With DFT-r2SCAN, we obtain for a Ga atom (with a share of the trapped electrons; neighbours O at 1.87, 1.91 and 1.98 Å; nearest metal In at 2.68 Å; 1.53 Å from the defect) at an O vacancy (charge 0; the missing O was bonded to 2 In, 1 Ga and 1 Zn; nearest metals Ga at 1.5 Å, In at 2.1 Å, In at 2.6 Å, Zn at 2.9 Å and Zn at 3.0 Å) in amorphous In-Ga-Zn oxide (In:Ga:Zn = 3:2:1) (remark: not checked against measurements; a learned potential made the glass; with the core hole its sign may differ) a Ga 1s binding energy shift without final-state effects, relative to the Ga average in the defect-free film of 0.13 eV and an initial-state gallium 1s core-electron binding energy minus that of the same atom without the defect of 0.10 eV. Calculations on a C atom (in C4H12NSi; bonded to 3 H and C; one of 2 alike) of the adsorbed product of the step Ge-H* + SiH2(NEt2)2 → Ge-SiH2(NEt2)* + HNEt2 on germanium (100) surface in the 2×1 reconstruction with one hydrogen atom bonded to each dimer atom (coverage 0.78 per nm²) with HSE06 ΔSCF on r2SCAN+rVV10 geometries (remark: not checked against measurements; the product may have lower forms) yield a C 1s XPS binding-energy shift relative to C bonded to 3 H and C in gaseous bis(diethylamino)silane (BDEAS) of -0.73 eV. With ωB97M-V//ωB97X-D3(BJ), we obtain for the gas-phase ligand exchange Rh(acac)(cod) + AlCl3 → Rh(cod)Cl + Al(acac)Cl2 (acac: acetylacetonate, cod: 1,5-cyclooctadiene) (remark: not checked against measurements; a lower saddle may exist; a far lower saddle may exist) a TS enthalpy at 298 K relative to separated reactants (singlet pathway, step 1 of 2) of -45.0 kJ/mol. Calculations on Hf(N(CH3)2)3(NH3)Cp adsorbed on Hf/N-terminated HfN(100) with rev-vdW-DF2 (remark: this method missed its lab check; some starts fell apart, so it may be short-lived) yield an E_f (vs. Hf(s), CH4(g), NH3(g), H2(g)) of 6.19 eV. With r2SCAN+rVV10, we obtain for one adsorbed Os atom at a B-type step (triangular, {111}-like step face) on Os(0001) an E_step − E_terrace (adatom at the lower step edge) of -0.720 eV. With PBEsol on rescaled r2SCAN geometries, we obtain for one additional S atom incorporated in an amorphous WN matrix (mean over cells, without zero-point energy) (remark: not checked against measurements; the glass itself settled at a site, which makes this unsure; a most stable site has a host atom moved to another place, and a lower one may have been missed; a learned potential made the glass) a dissolution energy per atom from gaseous triplet S2 at the most stable site of -1.28 eV. Calculations on a Ga atom (bonded to 4 O; 3.81 Å from the defect) at an O vacancy holding one H (charge -1; as H on metal; the missing O was bonded to 1 In and 2 Ga; nearest metals Ga at 1.7 Å, In at 2.0 Å, Ga at 3.0 Å, Ga at 3.5 Å and Ga at 3.5 Å) in In-Ga-O in the amorphous phase (In:Ga at. ratio 1:1) with LAK on r2SCAN geometries (remark: such values missed their lab check; a learned potential made the glass; it may ionize in a larger cell; metals trap two of the electrons, and in HSE06 such forms are almost never as stable as charge +1; includes a lasting rearrangement of the glass) yield a ⁷¹Ga quadrupole coupling constant (C_Q) of -22.7 MHz. Calculations on an F atom (in F3Si; bonded to Si, and to Hf of the surface) of reacted SiF4 (split into F3Si (on Hf and O) and F (on Hf)) on bare monoclinic HfO2(001) (coverage 0.95 per nm²) with PBEsol ΔSCF on r2SCAN+rVV10 geometries (remark: its lab check passed, but had no case like this; the surface is metastable, as it has a lower form; other products may be lower) yield a BE(F 1s) relative to E_vac of the surface prior to adsorption (single-line experimental calibration) of 693.86 eV. With HSE06 on r2SCAN geometries, we obtain for the recoil ejection of H from the surface of initially bare Si(100), with buckled dimers (p(2×2)), then modified (added H: 8.5 per nm²) (kick along the outward normal to the H atom, which has 1 H-Si bond to the surface and is outermost, 1.18 nm² cell at 0 K) (remark: the same calculation in r2SCAN missed its lab check on differences between elements' cohesive energies) a single-point removal energy of neutral H with no geometry optimization of 3.49 eV. With DFT-PBEsol, we obtain for the band of the bend of OH bonded to three Al (the lower in wavenumber of 2 such; one mode per cell) at the reacting site after the step O-SiMe3* + Al2Me6 → O-Al2Me5* + SiMe4 (earlier: SiMe3(NMe2) binds at O-H and loses NMe2 as HNMe2) on OH-terminated α-Al2O3(0001) with 15.3 bridging OH nm⁻² (1.4 nm² cell) (remark: such values missed their lab check in r2SCAN+rVV10; the product may have lower forms; less sure, as it couples to atoms that were held) a harmonic frequency of 862 cm⁻¹. Calculations on a surface O atom (bonded to 2 Ga, and to Si of the adsorbate; 0.2 Å above the adsorbate-free surface's top heavy atom) beside reacted SiMe2(NMe2)2 (split into C4H12NSi (on Ga and O) and C2H6N (on Ga)) on clean β-Ga2O3(010) surface (coverage 0.73 per nm²) with PBEsol ΔSCF on r2SCAN+rVV10 geometries (remark: its lab check passed, but had no case like this; the surface is metastable, as it has a lower form; other products may be lower) yield a BE(O 1s) relative to E_vac of the surface prior to adsorption (single-line experimental calibration) of 537.54 eV and a ΔEB(O 1s) relative to the substrate line of 1.12 eV. Calculations on the reaction CHC* → CH* + C* on Ru/Si-terminated CsCl-type RuSi(110) precovered with 14.4 Si per nm² (0.97 nm² cell) with rev-vdW-DF2 (remark: this method missed its lab check on clean surfaces' barriers; an adsorbed state may be short-lived; the surface itself rearranges) yield a forward activation barrier from the adsorbed reactant of 1.88 eV. Calculations on an In atom (neighbours O at 2.04, 2.13, 2.15 and 2.21 Å; nearest metal In at 3.14 Å; 3.73 Å from the defect) with the most spin in its sphere at an O vacancy holding one H (charge 0; as H on metal; the missing O was bonded to 4 In; nearest metals In at 2.0 Å, In at 2.3 Å, In at 2.4 Å, Ga at 3.4 Å and Ga at 3.6 Å) in In-Ga-O in the amorphous phase (In:Ga at. ratio 1:2) with LAK on r2SCAN geometries (remark: a learned potential made the glass; it may ionize in a larger cell; this form is never the stable one in HSE06) yield a s-projected atomic spin population (PAW sphere) of 0.104 electrons, a p component of the local spin magnetization in the PAW sphere of 0.015 electrons and an on-site d spin population (PAW sphere) of -0.004 electrons. With transition-state theory with Eckart tunneling on PBE0-D3(BJ)//ωB97X-D3(BJ), we obtain for the gas-phase reaction SiH3CH3 + H2 → SiH4 + CH4 (remark: the same calculation in ωB97M-V missed its lab check on rates) a decadic logarithm of the reaction rate constant in cm³ per molecule per second at 100 °C in the high-pressure limit of -50.8, a decadic logarithm of the reaction rate constant in cm³ per molecule per second at 200 °C in the high-pressure limit of -42.9, a decadic logarithm of the reaction rate constant in cm³ per molecule per second at 300 °C in the high-pressure limit of -37.6 and a decadic logarithm of the reaction rate constant in cm³ per molecule per second at 400 °C in the high-pressure limit of -33.7. Calculations on the reaction Si3H8* → SiH3SiH2* + SiH3* on Si-terminated PtSi(011) (axes b < a < c) precovered with 5.1 F per nm² (1.58 nm² cell) with RPBE//rev-vdW-DF2 (remark: not checked against measurements; it may split as it lands) yield a surface reaction energy ΔE, each adsorbate in its own cell of 0.01 eV. Calculations on the reaction H* + H* → H2(g) (recombinative desorption) at two bonded surface atoms (Ga-H and As-H) on −3.0% in-plane-strained GaAs(110) with no spectator adsorbates (1.27 nm² cell) with r2SCAN+rVV10 (remark: not checked against measurements) yield a reaction energy including product desorption of 0.12 eV, a ΔE_rxn (adsorbed products, before desorption) of 0.05 eV and an energy of desorption of the gaseous product of 0.07 eV. Calculations on the aqueous conversion of [Fe(C4H4O6)(OH)(H2O)3]⁻ (distorted trigonal bipyramidal, quintet, ligand bound by 1 carboxyl O, protonated at alcohol O ×2) to [Fe(C4H4O6)(OH)(H2O)2]⁻ (octahedral, quintet, ligand bound by 2 alcohol OH and 1 carboxyl O, protonated at coordinated alcohol O ×2) (balanced by liquid water; ligand, in any protonation state: L-tartrate) with ωB97M-V/SMD//B3LYP-D4 with no outer waters (remark: not checked against measurements) yield a standard Gibbs energy difference (products − reactants) at 25 °C of -1.8 kJ/mol. Calculations on one Kr atom in glassy La2Si2O7 (at one cell's bottleneck, centred 1.98 Å from the nearest atom of the undisturbed glass, closest contact Kr to O 2.78 Å) with rev-vdW-DF2 on r2SCAN+rVV10 geometries (remark: not checked against measurements; a learned potential made the glass; bonds of the glass change; the gas only turns or shifts at the saddle; a lower path may be missing; counted from a lower form of the glass) yield an overall diffusion barrier along the optimal minimum-energy path (MEP) through the glass, referenced to the lowest-energy site of 2.87 eV. With DFT-r2SCAN, we obtain for ZB AlN containing 8.33% boron and 8.33% gadolinium (cation basis) (stress-free, one quasi-random Al40B4Gd4N48 cell) (remark: not checked against measurements) a unit-cell dimension a of 4.396 Å. Calculations on an O atom (bonded to 2 Ga and 1 Zn; 2.93 Å from the defect) at interstitial H (charge -1; as a hydroxyl; nearest metals Ga at 2.3 Å, Zn at 2.4 Å, Zn at 2.7 Å, In at 2.8 Å and Ga at 2.8 Å) in non-crystalline In–Ga–Zn oxide with [In]:[Ga]:[Zn] = 1:3:2 with LAK on r2SCAN geometries (remark: such values missed their lab check; a learned potential made the glass; metals trap two of the electrons, and in HSE06 such forms are almost never as stable as charge +1; includes a lasting rearrangement of the glass) yield a ¹⁷O quadrupole coupling C_Q (eQV_zz/h) of 4.62 MHz. With r2SCAN ΔSCF on r2SCAN+rVV10 geometries, we obtain for an F atom (in F3S, which has no bond to the surface; bonded to S; one of 3 alike) of reacted SF6 (split into F3S (with no bond to the surface) and 3 × F (on Cu)) on Cu(100) (clean surface) (coverage 0.99 per nm²) (remark: not checked against measurements; other products may be lower; a charge-transfer final state, so the main line may lie higher) a BE(F 1s) + Φ(adsorbate-free surface) − BE(F 1s, F bonded to S in SF6 gas) of -2.81 eV and a F 1s BE shift due to final-state effects, referenced to F bound to S in SF6 vapor (WF of the adsorbate-free surface added to the BE) of -3.17 eV. Calculations on Si3Ge (P-4m2) with Be on 2.08% of the Si sites (7.5×10²⁰ cm⁻³) (ordered alloy, periodic array of neutral dopants, site beside 2 Si and 2 Ge, at the undoped r2SCAN lattice, site symmetry mm2, no spin-orbit coupling) with LAK on r2SCAN geometries (remark: not checked against measurements; another form is close in energy, and other methods may prefer it) yield an rms hole–impurity matrix element times supercell volume at momentum transfer 0.57 Å⁻¹, 0.32 eV from the band edge of 110 eV Å³. Calculations on the complex formed by arsenic on the silicon site and vanadium on the silicon site in 4H-SiC in P6_3mc (in its lowest form at each charge) with DFT-HSE06 (remark: not checked against measurements) yield a charge-state transition level (0/+1) referenced to the VBM of 1.56 eV, a shift per unit pressure of the (+1/0) defect level measured from the valence band edge, ET − EV of 14 meV/GPa and a pressure derivative of the (+1/0) level depth below the conduction-band minimum of -12 meV/GPa. Calculations on the hydrogen–nitrogen-vacancy complex in the vicinity of the Si(001)–Si3N4 interface (0.3 Å into the amorphous Si3N4 from interface 1) with DFT-r2SCAN (remark: one site in one model; a metastable level in HSE06; the defect moves or rebonds away from this site; includes a wider rearrangement of the stack; its depth differs with its charge; the same calculation in HSE06 missed its lab check) yield a Fermi energy relative to the Si VBM at which charge states +1 and 0 are equally stable of 0.44 eV. Calculations on an O atom (bonded to 3 Ga at 1.92 to 1.95 Å) in non-crystalline In–Ga–Zn oxide with [In]:[Ga]:[Zn] = 2:3:1 (defect-free, quenched sample 6) with r2SCAN with semicore states (remark: such values missed their lab check; a learned potential made the glass) yield a ¹⁷O quadrupole coupling C_Q (eQV_zz/h) of 5.23 MHz. With r2SCAN with half a core hole, we obtain for an O atom (neighbours Ga at 1.83 Å (which has 5 O), Ga at 1.93 Å (6 O), Zn at 2.10 Å (4 O), Ga at 2.12 Å (5 O); 3.88 Å from the defect) at an O vacancy (charge +2; the missing O was bonded to 1 In, 1 Ga and 1 Zn; nearest metals Zn at 2.2 Å, In at 2.4 Å, Ga at 2.7 Å, Ga at 3.2 Å and Ga at 3.8 Å) in non-crystalline In–Ga–Zn oxide with [In]:[Ga]:[Zn] = 1:4:1 (remark: such values missed their lab check; a learned potential made the glass) an O K-edge XAS onset shift vs. the same atom in the defect-free structure of 0.24 eV and an O K-edge absorption centroid shift relative to the same atom without the defect of 0.23 eV. With r2SCAN on r2SCAN+rVV10 geometries, we obtain for a surface O atom (bonded to Ti, and to Ti of the adsorbate; 0.4 Å below the adsorbate-free surface's top heavy atom) beside the adsorbed product of the step O-H* + TiI4 → O-TiI3* + HI on hydroxyl-covered anatase TiO2(001) with a terminal OH density of 4.7 × 10¹⁴ cm⁻² (coverage 0.78 per nm²) (remark: the real surface's full reconstruction is left out; the product may have lower forms) an O Bader charge (ground state) of -1.09 e and a net Bader charge of the core-ionized oxygen atom, core-hole charge included of -0.71 e. Calculations on rock-salt MgO:(Al,N) with 1 Al_Mg and 1 N_O in 16 formula units (lowest arrangement found, stress-free, space group I4mm) with DFT-PBEsol (remark: not checked against measurements) yield a lowest optical phonon frequency at q = 0 (32-atom cell, no non-analytic correction) of 215 cm⁻¹ and a highest zone-centre optical phonon frequency in the 32-atom cell without LO-TO splitting of 686 cm⁻¹. Calculations on bond cleavage in N2H4* to yield NH2NH* and H* on Ru(10-15) with an acetylacetonate adlayer of 1.8 ligands nm⁻² (1.69 nm² cell, acac: acetylacetonate) with r2SCAN+rVV10//rev-vdW-DF2 (remark: the same calculation in rev-vdW-DF2 missed its lab check on clean surfaces' barriers) yield a forward activation barrier from the adsorbed reactant of 0.92 eV and a reverse barrier referenced to the products adsorbed separately of 1.16 eV. With DFT-r2SCAN, we obtain for the recoil ejection of F from the surface of pristine Al(110) after an uptake of 1.1 F atoms nm⁻² (kick along the outward normal to the F atom, which has 1 F-Al bond to the surface and is outermost, 0.90 nm² cell at 0 K) (remark: this method missed its lab check on differences between elements' cohesive energies) a single-point removal energy of neutral F with no geometry optimization of 5.51 eV. Calculations on an O atom (bonded to 2 Ga and 1 Zn at 1.81 to 2.06 Å) in Ga-Zn-O in the amorphous phase (Ga:Zn at. ratio 1:1) (defect-free, quenched sample 3) with r2SCAN with semicore states (remark: such values missed their lab check; a learned potential made the glass) yield a ¹⁷O quadrupole coupling C_Q (eQV_zz/h) of 4.66 MHz. With DD-RSH-CAM, we obtain for Pd_i in monoclinic WO3 in P2_1/c (remark: a lower state may be missing; less sure for a partly filled d or f shell; a charge may not be stable; this method missed its lab check) a charge-state transition level (+2/+3) referenced to the VBM of 2.13 eV, a charge-state transition level (+2/+3) under the CBM of 1.73 eV, a charge-state transition level (+1/+2) referenced to the VBM of 2.33 eV and a charge-state transition level (+1/+2) under the CBM of 1.53 eV.